With optPBE-vdW, we obtain for a neutral tellurium self-interstitial in La₈GeTe₄S₃ (No. 166) (periodic cell with 32 atoms) a DOS near E_F (about ±0.4 eV) of 0.467 states/eV per atom.
With LDA, we obtain for the (101) surface of AgPbSeF (P4/nmm) (11.2 Å film) a computed direct gap E_g,dir of 0.931 eV.
Calculations on L12 FePd3 (Pm-3m) with PBEsol yield a net magnetic moment μ of 1.1 μB per atom. As measured, it has a saturation moment per atom of 1.06 μB (Cu3Au type, 300 K).
Calculations on a neutral F vacancy in CaH2F4 (Fddd) (28-atom cell) with r2SCAN+D4 yield a total spin magnetic moment of the cell of 1 μ_B and a maximum spin magnetic moment on a single atom of 0.336 μ_B.